SiH2I adsorbate on Si-terminated NiSi2(111) bearing 7.8 Cl atoms nm⁻², 1.15 nm² cell by rev-vdW-DF2 (remark: the surface itself rearranges) => shortest silicon-silicon bond from adsorbate to surface 2.45 Å, d_max(Si-H) within the adsorbate 1.49 Å, d_Si–I of the adsorbed species 2.48 Å
a-In-Zn-O (cation ratio In:Zn = 5:1), O atom (bonded to 3 In and 1 Zn; 3.98 Å from the defect) (the lower in coupling of 2 such) at interstitial H (charge +1; as a hydroxyl; nearest metals In at 2.6 Å, In at 2.7 Å, In at 2.7 Å, In at 2.8 Å and In at 2.8 Å) by r2SCAN (remark: such values missed their lab check; a learned potential made the glass) => C_Q(¹⁷O) 2.35 MHz, quadrupolar asymmetry parameter ηQ 0.30
aqueous conversion of [Pb(C2H3N3)2(H2O)3]²⁺ (roughly square pyramidal, singlet, ligand bound by 2 ring N, protonated at ring N ×2) to [Pb(C2H3N3)2(H2O)2]²⁺ (seesaw, singlet, ligand bound by 2 ring N, protonated at ring N ×2), balanced by liquid water; ligand, in any protonation state: 1,2,4-triazole by ωB97M-V/SMD//B3LYP-D4 with no outer waters (remark: not checked against measurements) => standard Gibbs energy change (ΔG°, 25 °C) -3.0 kJ mol⁻¹
amorphous HfO2 with 6.7 F per nm², Cl atom (bonded to B, and to Hf of the surface; Cl-B 1.87 Å, Cl-surface Hf 3.00 Å) of intact adsorbed BCl3, coverage 0.84 per nm² by r²SCAN ΔSCF on r²SCAN+rVV10 geometries (remark: its lab check passed, but had no case like this; one small patch, and a learned potential made the glass; the surface is metastable, as it has a lower form) => Cl 2p3/2 binding energy (referenced to the vacuum level of the adsorbate-free surface, calibrated to one measured line) 204.81 eV
α-cristobalite SiO2(101) with 4.9 Q³ silanols/nm², surface O atom (bonded to H and Si, and to Y of the adsorbate; donating an H bond to O; level with the adsorbate-free surface's top heavy atom) beside the adsorbed product of the step O-Y(MeCp)2* + O3 → O-Y(MeCp)(MeCpO3)* (earlier: Y(MeCp)3 binds at O-H and loses MeCp as MeCpH), coverage 0.61 per nm² by r²SCAN ΔSCF on r²SCAN+rVV10 geometries (remark: its lab check passed, but had no case like this; the product may have lower forms) => O 1s binding energy (referenced to the vacuum level of the adsorbate-free surface, calibrated to one measured line) 539.09 eV, XPS chemical shift of O 1s from the substrate component 1.12 eV, O 1s CLS in the initial-state approximation, relative to the substrate peak 1.05 eV, relaxation contribution to the O 1s chemical shift with respect to the substrate peak 0.07 eV
Mn_Ni substitutional defect at the coincidence interface of NiSi2(111) terminated by Si and TiN(111) terminated by Ti, substituting on the most compressed Ni site, one solute atom per 0.88 nm², matched at 7:12 surface cells, rotated by 10.9°, TiN strained by -2.8% and -2.8% by r2SCAN (remark: not checked against measurements; an idealized interface, with no sites tried inside the TiN) => E_seg relative to a substitutional site in bulk NiSi2 (negative if bound) 0.83 eV
amorphous In-Ga oxide (In:Ga = 1:1), O atom (bonded to 2 In and 1 Ga; 3.83 Å from the defect) at an O vacancy (charge +2; the missing O was bonded to 1 In and 2 Ga; nearest metals In at 2.2 Å, Ga at 2.4 Å, Ga at 2.8 Å, In at 2.9 Å and In at 3.4 Å) by LAK on r²SCAN geometries (remark: such values missed their lab check; a learned potential made the glass; includes a lasting rearrangement of the glass) => C_Q(¹⁷O) 4.49 MHz
clean Ru(0001) surface, N atom (bonded to 2 C and Ta, and to Ru of the surface; one of 2 alike) of intact adsorbed Ta(NtBu)(NEt2)3, coverage 0.63 per nm² by r²SCAN ΔSCF on r²SCAN+rVV10 geometries (remark: its lab check passed, but had no case like this) => N 1s binding energy (referenced to the Fermi level, calibrated to one measured line) 398.03 eV